Relaxed structures from a DFT study of In on Zn's site next to Li on Zn's site in ZnO (P63mc)

They can include metastable forms and reference structures, such as a clean host or a free molecule. Learned potentials proposed many of the starting structures, and made any amorphous part.

A periodic cell (InLiO70Zn68), relaxed in HSE06:
140
Lattice="0 11.2562 -5.221 8.1234 -8.4421 -5.221 -8.1234 -8.4421 -5.221" pbc="T T T"
O 0 -9.385 -13.67
O -0.03 -3.725 -13.68
Zn -0.057 -7.499 -13.077
Zn -1.639 -4.683 -13.062
Zn 1.591 -4.643 -13.078
Zn -3.253 -1.87 -13.061
Zn -0.009 -1.859 -13.058
Zn 3.252 -1.87 -13.059
O -0.011 -13.128 -11.066
O -1.634 -10.315 -11.063
O 1.626 -10.321 -11.073
O -3.256 -7.515 -11.062
O 0 -7.509 -11.077
O 3.252 -7.507 -11.07
O -1.621 -4.698 -11.072
O 1.627 -4.686 -11.078
O -3.238 -1.896 -11.071
O 0.002 -1.872 -11.069
O 3.254 -1.875 -11.073
O -1.602 0.94 -11.074
O 1.632 0.94 -11.073
O 4.868 0.941 -11.066
O -4.862 0.931 -10.975
Zn 0.016 -15.032 -10.457
Zn -0.005 -9.383 -10.45
Zn -1.631 -6.574 -10.453
Zn -3.252 -3.771 -10.453
Zn -0.003 -3.749 -10.453
Zn -4.884 -0.959 -10.525
Zn -1.626 -0.936 -10.457
Zn 1.631 -0.936 -10.451
Li -6.554 1.908 -10.491
Zn -3.237 1.895 -10.527
Zn 0.015 1.884 -10.453
Zn 6.526 1.871 -10.454
Zn -1.63 -12.196 -10.445
Zn 1.621 -12.212 -10.446
Zn 1.592 -6.546 -10.434
Zn 3.248 -3.747 -10.447
Zn 4.881 -0.932 -10.447
Zn 3.256 1.88 -10.443
O -1.632 -12.184 -8.458
O 1.626 -12.191 -8.46
O 0.005 -9.379 -8.464
O 3.252 -9.377 -8.458
O -4.881 -6.577 -8.463
O -1.619 -6.574 -8.467
O 1.627 -6.562 -8.461
O 4.87 -6.564 -8.453
O -6.507 -3.787 -8.46
O -3.248 -3.783 -8.465
O 0.002 -3.753 -8.466
O 3.248 -3.752 -8.463
O 6.494 -3.757 -8.451
O -4.875 -1.027 -8.481
O -1.632 -0.937 -8.463
O 1.625 -0.939 -8.466
O 4.87 -0.941 -8.459
O -6.59 1.928 -8.464
O -3.175 1.921 -8.483
O 0.02 1.885 -8.467
O 3.244 1.879 -8.459
O 6.461 1.887 -8.457
O -4.87 4.689 -8.454
O -1.602 4.714 -8.463
O 1.626 4.696 -8.46
O 4.86 4.699 -8.456
O -3.265 -9.384 -8.431
In -4.904 0.955 -7.943
Zn -1.626 -10.311 -7.843
Zn 1.626 -10.318 -7.833
Zn 4.884 -10.316 -7.823
Zn -3.255 -7.496 -7.842
Zn 0.002 -7.507 -7.836
Zn 3.248 -7.502 -7.826
Zn -4.878 -4.715 -7.825
Zn -1.614 -4.704 -7.839
Zn 1.627 -4.684 -7.827
Zn 4.867 -4.686 -7.82
Zn -6.545 -1.938 -7.831
Zn -3.211 -1.934 -7.831
Zn 0.007 -1.879 -7.841
Zn 3.248 -1.878 -7.831
Zn 6.489 -1.879 -7.83
Zn -1.561 0.929 -7.831
Zn 1.635 0.933 -7.834
Zn 4.857 0.933 -7.829
Zn -3.222 3.822 -7.831
Zn 0.009 3.759 -7.832
Zn 3.245 3.753 -7.834
Zn -1.611 6.591 -7.822
Zn 1.613 6.572 -7.837
Zn -4.901 -10.3 -7.738
O -3.236 -7.479 -5.853
O 0.005 -7.497 -5.853
O -1.617 -4.678 -5.856
O -3.248 -1.876 -5.855
O 0.001 -1.869 -5.86
O -1.631 0.933 -5.857
O 1.619 0.929 -5.854
O -3.249 3.748 -5.852
O -6.505 -7.484 -5.845
O 3.244 -7.5 -5.847
O 6.484 -7.497 -5.844
O -4.868 -4.687 -5.842
O 1.628 -4.681 -5.844
O 4.86 -4.683 -5.837
O 3.246 -1.876 -5.849
O -0.01 3.738 -5.849
O 3.244 3.741 -5.849
O 1.609 6.542 -5.848
O -1.624 6.56 -5.84
O -0.02 9.374 -5.843
Zn -4.905 -6.592 -5.236
Zn -1.615 -6.55 -5.229
Zn 1.627 -6.557 -5.223
Zn 4.871 -6.563 -5.22
Zn -3.246 -3.761 -5.219
Zn 0.003 -3.738 -5.22
Zn 3.244 -3.738 -5.194
Zn -4.872 -0.973 -5.203
Zn -1.617 -0.944 -5.216
Zn 1.626 -0.942 -5.205
Zn 4.86 -0.945 -5.199
Zn -3.222 1.891 -5.198
Zn 0.005 1.865 -5.215
Zn 3.24 1.865 -5.219
Zn -1.619 4.695 -5.214
Zn 1.617 4.672 -5.226
Zn 0.005 7.543 -5.231
O -3.246 -3.748 -3.236
O 0.003 -3.738 -3.243
O 3.242 -3.732 -3.207
O -1.626 -0.937 -3.243
O 1.629 -0.942 -3.234
O -0.008 1.862 -3.241
Zn 0.009 -1.862 -2.563
Zn -1.625 0.93 -2.6
Zn 1.619 0.922 -2.566
Zn -0.013 3.725 -2.605

A periodic cell (InLiO70Zn68), relaxed in DD-r2SCAN (23.1% exact exchange):
140
Lattice="0 11.1744 -5.1763 8.0644 -8.3808 -5.1763 -8.0644 -8.3808 -5.1763" pbc="T T T"
O 0 -9.319 -13.55
O -0.034 -3.695 -13.563
Zn -0.062 -7.444 -12.969
Zn -1.629 -4.648 -12.952
Zn 1.577 -4.605 -12.971
Zn -3.229 -1.855 -12.95
Zn 3.229 -1.856 -12.95
Zn -0.009 -1.843 -12.947
O -0.011 -13.033 -10.97
O -1.624 -10.239 -10.965
O 1.615 -10.247 -10.978
O -3.233 -7.462 -10.965
O 0.001 -7.456 -10.985
O 3.228 -7.452 -10.988
O -1.608 -4.665 -10.977
O 1.616 -4.652 -10.987
O -3.213 -1.884 -10.975
O 0.003 -1.858 -10.974
O 3.232 -1.861 -10.979
O -1.587 0.933 -10.98
O 1.623 0.933 -10.98
O 4.834 0.935 -10.972
O -4.825 0.924 -10.859
Zn 0.013 -14.923 -10.367
Zn -1.619 -12.107 -10.357
Zn 1.609 -12.124 -10.358
Zn -0.005 -9.315 -10.364
Zn -1.618 -6.528 -10.367
Zn 1.584 -6.5 -10.353
Zn -3.228 -3.747 -10.365
Zn -0.001 -3.722 -10.367
Zn 3.225 -3.72 -10.361
Zn -4.849 -0.962 -10.436
Zn -1.614 -0.929 -10.369
Zn 1.62 -0.929 -10.365
Zn 4.846 -0.925 -10.358
Li -6.511 1.897 -10.398
Zn -3.205 1.887 -10.438
Zn 0.018 1.872 -10.367
Zn 3.234 1.867 -10.355
Zn 6.477 1.859 -10.365
O -1.621 -12.094 -8.386
O 1.615 -12.102 -8.387
O -3.245 -9.317 -8.351
O 0.006 -9.311 -8.393
O 3.23 -9.307 -8.388
O -4.847 -6.531 -8.39
O -1.607 -6.528 -8.396
O 1.617 -6.514 -8.393
O 4.834 -6.516 -8.383
O -6.46 -3.764 -8.387
O -3.225 -3.76 -8.393
O 0.003 -3.726 -8.394
O 3.225 -3.725 -8.392
O 6.447 -3.73 -8.377
O -4.84 -1.029 -8.41
O -1.621 -0.93 -8.391
O 1.614 -0.933 -8.395
O 4.834 -0.934 -8.386
O -6.552 1.92 -8.395
O -3.144 1.912 -8.413
O 0.023 1.873 -8.395
O 3.22 1.866 -8.386
O 6.408 1.874 -8.384
O -4.834 4.655 -8.381
O -1.587 4.684 -8.391
O 1.614 4.663 -8.388
O 4.823 4.666 -8.383
In -4.87 0.949 -7.9
Zn -1.612 -10.235 -7.778
Zn 1.616 -10.242 -7.77
Zn 4.849 -10.24 -7.759
Zn 0.004 -7.452 -7.773
Zn -3.23 -7.44 -7.777
Zn 3.224 -7.448 -7.761
Zn -4.842 -4.683 -7.759
Zn -1.6 -4.671 -7.775
Zn 4.83 -4.652 -7.753
Zn 1.616 -4.65 -7.762
Zn -6.498 -1.928 -7.766
Zn -3.187 -1.924 -7.767
Zn 0.007 -1.865 -7.778
Zn 3.224 -1.865 -7.766
Zn 6.441 -1.866 -7.763
Zn -1.547 0.923 -7.767
Zn 1.623 0.925 -7.768
Zn 4.819 0.924 -7.761
Zn 0.01 3.732 -7.766
Zn 3.22 3.726 -7.769
Zn -3.194 3.796 -7.766
Zn -1.598 6.546 -7.756
Zn 1.6 6.525 -7.771
Zn -4.868 -10.224 -7.658
O -6.458 -7.43 -5.793
O -3.209 -7.42 -5.804
O 0.007 -7.441 -5.804
O 3.22 -7.445 -5.798
O 6.434 -7.442 -5.794
O -4.832 -4.654 -5.791
O -1.603 -4.641 -5.807
O 1.617 -4.645 -5.794
O 4.822 -4.647 -5.785
O -3.224 -1.862 -5.806
O 0.001 -1.854 -5.812
O 3.222 -1.863 -5.799
O -1.621 0.926 -5.807
O 1.606 0.921 -5.804
O -3.225 3.721 -5.803
O -0.012 3.708 -5.799
O 3.22 3.712 -5.799
O -1.611 6.512 -5.789
O 1.594 6.49 -5.798
O -0.019 9.306 -5.791
Zn -4.867 -6.544 -5.191
Zn -1.599 -6.499 -5.186
Zn 1.615 -6.508 -5.18
Zn 4.834 -6.514 -5.177
Zn -3.222 -3.733 -5.177
Zn 0.004 -3.709 -5.178
Zn -4.837 -0.961 -5.165
Zn -1.606 -0.937 -5.174
Zn 1.615 -0.936 -5.161
Zn 0.003 1.849 -5.172
Zn -3.203 1.875 -5.16
Zn 3.215 1.85 -5.176
Zn 1.604 4.634 -5.182
Zn -1.608 4.66 -5.17
Zn 0.005 7.486 -5.185
Zn 3.22 -3.709 -5.145
Zn 4.823 -0.94 -5.15
O -3.221 -3.72 -3.209
O 0.003 -3.708 -3.216
O 3.218 -3.701 -3.172
O -1.613 -0.93 -3.215
O 1.619 -0.936 -3.205
O -0.009 1.846 -3.213
Zn -1.615 0.922 -2.58
Zn -0.015 3.695 -2.583
Zn 0.009 -1.847 -2.543
Zn 1.606 0.914 -2.545

A periodic cell (InLiO70Zn68), relaxed in r2SCAN:
140
Lattice="0 11.2083 -5.2113 8.0889 -8.4062 -5.2113 -8.0889 -8.4062 -5.2113" pbc="T T T"
O -0.034 -3.705 -13.66
O -0.001 -9.346 -13.647
Zn -0.063 -7.467 -13.053
Zn 1.581 -4.618 -13.054
Zn -1.634 -4.662 -13.037
Zn -3.239 -1.86 -13.036
Zn 3.239 -1.862 -13.035
Zn -0.009 -1.848 -13.032
O 1.619 -10.279 -11.055
O 0.001 -7.479 -11.062
O 3.237 -7.475 -11.051
O -1.613 -4.68 -11.055
O 1.621 -4.666 -11.063
O -3.222 -1.89 -11.053
O 0.003 -1.864 -11.051
O 3.242 -1.867 -11.056
O -1.592 0.935 -11.057
O 1.627 0.935 -11.056
O -0.011 -13.073 -11.048
O -1.629 -10.27 -11.044
O -3.243 -7.485 -11.043
O 4.849 0.937 -11.049
O -4.846 0.929 -10.94
Zn -4.864 -0.962 -10.506
Li -6.528 1.902 -10.467
Zn -3.217 1.892 -10.508
Zn 0.015 -14.968 -10.436
Zn 1.614 -12.161 -10.426
Zn -1.623 -12.144 -10.424
Zn -0.005 -9.344 -10.431
Zn -1.624 -6.548 -10.434
Zn 1.586 -6.518 -10.416
Zn -3.237 -3.758 -10.433
Zn -0.002 -3.734 -10.434
Zn 3.235 -3.731 -10.427
Zn -1.619 -0.932 -10.436
Zn 1.625 -0.932 -10.431
Zn 4.861 -0.928 -10.426
Zn 0.018 1.877 -10.433
Zn 3.243 1.872 -10.423
Zn 6.499 1.863 -10.433
O 0.006 -9.339 -8.452
O -4.862 -6.551 -8.45
O -1.612 -6.548 -8.456
O -3.234 -3.772 -8.453
O 0.003 -3.737 -8.454
O 3.235 -3.736 -8.451
O -4.855 -1.04 -8.474
O -1.625 -0.933 -8.451
O 1.619 -0.936 -8.454
O -6.578 1.93 -8.463
O -3.146 1.922 -8.476
O 0.024 1.88 -8.455
O -1.591 4.699 -8.451
O -1.626 -12.13 -8.446
O 1.62 -12.139 -8.448
O -3.255 -9.345 -8.413
O 3.24 -9.336 -8.446
O 1.621 -6.533 -8.45
O 4.85 -6.535 -8.44
O -6.48 -3.776 -8.448
O 6.466 -3.741 -8.437
O 4.849 -0.937 -8.446
O 3.23 1.872 -8.446
O 6.427 1.88 -8.446
O -4.849 4.67 -8.442
O 1.62 4.678 -8.448
O 4.838 4.681 -8.444
In -4.885 0.952 -7.942
Zn -1.618 -10.265 -7.828
Zn 1.621 -10.274 -7.819
Zn 4.864 -10.271 -7.807
Zn -3.241 -7.463 -7.827
Zn 0.003 -7.475 -7.821
Zn 3.234 -7.47 -7.811
Zn -4.857 -4.697 -7.808
Zn -1.605 -4.686 -7.825
Zn 1.621 -4.663 -7.811
Zn 4.845 -4.666 -7.803
Zn -6.52 -1.935 -7.816
Zn -3.195 -1.931 -7.816
Zn 0.007 -1.871 -7.826
Zn 3.234 -1.871 -7.815
Zn 6.461 -1.871 -7.813
Zn -1.55 0.926 -7.816
Zn 1.629 0.927 -7.818
Zn 4.834 0.927 -7.812
Zn 0.01 3.744 -7.816
Zn 3.23 3.737 -7.819
Zn -3.204 3.81 -7.815
Zn 1.605 6.545 -7.821
Zn -1.603 6.567 -7.805
Zn -4.881 -10.255 -7.708
O 0.002 -1.859 -5.853
O -6.477 -7.456 -5.835
O 0.006 -7.464 -5.845
O 3.23 -7.468 -5.84
O 6.455 -7.465 -5.835
O -3.221 -7.442 -5.846
O -4.847 -4.668 -5.834
O -1.608 -4.655 -5.849
O 1.622 -4.659 -5.836
O 4.837 -4.661 -5.828
O -3.233 -1.868 -5.848
O 3.232 -1.868 -5.841
O -1.625 0.928 -5.849
O 1.612 0.924 -5.845
O -3.235 3.732 -5.845
O -0.012 3.72 -5.841
O 3.23 3.723 -5.842
O -1.616 6.531 -5.831
O 1.598 6.51 -5.84
O -0.015 9.337 -5.833
Zn -4.884 -6.564 -5.225
Zn -1.605 -6.519 -5.218
Zn 1.62 -6.527 -5.212
Zn 4.849 -6.534 -5.209
Zn -3.232 -3.745 -5.209
Zn 0.004 -3.721 -5.21
Zn 3.23 -3.72 -5.178
Zn -4.852 -0.967 -5.195
Zn -1.611 -0.94 -5.205
Zn 1.62 -0.939 -5.192
Zn 4.838 -0.943 -5.183
Zn -3.21 1.881 -5.189
Zn 0.003 1.855 -5.205
Zn 3.225 1.856 -5.209
Zn 1.608 4.648 -5.215
Zn -1.613 4.674 -5.202
Zn 0.005 7.511 -5.219
O -3.231 -3.731 -3.233
O 0.003 -3.718 -3.241
O 3.228 -3.711 -3.198
O -1.618 -0.934 -3.24
O 1.624 -0.939 -3.229
O -0.008 1.851 -3.239
Zn 0.009 -1.852 -2.557
Zn -1.619 0.925 -2.594
Zn 1.611 0.918 -2.56
Zn -0.015 3.706 -2.598
